DFT results

Compound	Symmetry	System	Theory	Remark	Result
Co2Pd2Ni3	Cm, #8	[010]–[100] shear strain: +3%	MACE-MPA-0 (machine-learned potential)	-	energy relative to the unstrained cell 4.127 meV/atom; shear stress 3.556 GPa
C7H9NO2Se	P1	+2.4% uniaxial strain along [001]	r2SCAN+D3(BJ)	doubtful: the cell isn't fully relaxed	energy relative to the unstrained cell 0.606 meV/atom; uniaxial stress, positive in tension 0.627 GPa
Ga6AlBN4As4	P1	+3% biaxial strain in the (001) plane, other dimensions held	vdW-DF2	doubtful: this method may have relaxed the cell to another structure than the given one	energy relative to the unstrained cell 16.03 meV/atom; mean in-plane stress, positive in tension 4.399 GPa
tetragonal YC2	-	ε = +2% along [110], all other strain components zero	PET-OMat-S (machine-learned potential)	-	energy relative to the unstrained cell 3.201 meV/atom; uniaxial stress, positive in tension 3.565 GPa
C2Cl4N3P	Cmcm	+1.5% biaxial strain in the (010) plane, other dimensions held	r2SCAN+D4	-	energy relative to the unstrained cell 0.554 meV/atom; mean in-plane stress, positive in tension 0.285 GPa
1T-PdSe2	-	[1-100] axis strained uniaxially by +1%	PET-OMat-S (machine-learned potential)	-	energy relative to the unstrained cell 0.496 meV/atom; uniaxial stress, positive in tension 0.828 GPa
ZnS	P6_3mc, #186	+2% isotropic strain within the (0001) plane	PET-OMat-S (machine-learned potential)	-	energy relative to the unstrained cell 7.235 meV/atom; mean in-plane stress, positive in tension 2.793 GPa
Rb2PdPtO4	Amm2, #38	+1.2% isotropic strain within the (100) plane	SevenNet-0 (machine-learned potential)	-	energy relative to the unstrained cell 1.086 meV/atom; mean in-plane stress, positive in tension 0.609 GPa
CrF6	R-3, #148	+1.5% isotropic strain within the (11-20) plane	r2SCAN+rVV10	-	energy relative to the unstrained cell -0.107 meV/atom; mean in-plane stress, positive in tension 0.584 GPa
BaSbO3	C2/m	+1.5% uniaxial strain along [001]	PBEsol	-	energy relative to the unstrained cell 1.629 meV/atom; uniaxial stress, positive in tension 2.443 GPa
stannite Cu2HgSiTe4	-	[100] axis strained uniaxially by +1%	PBEsol	-	energy relative to the unstrained cell 0.341 meV/atom; uniaxial stress, positive in tension 0.415 GPa
Fe5RhPt2	I4/mmm, #139	+1% isotropic strain within the (001) plane	MACE-MPA-0 (machine-learned potential)	-	energy relative to the unstrained cell 0.966 meV/atom; mean in-plane stress, positive in tension 1.116 GPa
Zr3GeO8	I-42m	+1.6% uniaxial strain along [001], other dimensions held	rigid-ion Morse (force field)	-	energy relative to the unstrained cell 3.690 meV/atom; uniaxial stress, positive in tension 6.460 GPa
TaP	Cmcm, #63	-1% isotropic strain within the (001) plane	SevenNet-0 (machine-learned potential)	doubtful: it relaxed to a cell whose proportions differ from the given one's by over 8%	energy relative to the unstrained cell 1.721 meV/atom; mean in-plane stress, positive in tension -1.523 GPa
VReFe4	F-43m, #216	+2% isotropic strain within the (001) plane	LDA	-	energy relative to the unstrained cell 13.70 meV/atom; mean in-plane stress, positive in tension 9.678 GPa
Fe2CoNi	P4/mmm	-3% biaxial strain in the (110) plane	PBEsol	doubtful	energy relative to the unstrained cell 28.58 meV/atom